First-principles data

We ran r2SCAN meta-GGA on the (121) face of CaAl2S4 (calcium thioaluminate) (Fddd) and found that its surface energy is 0.53 J/m2.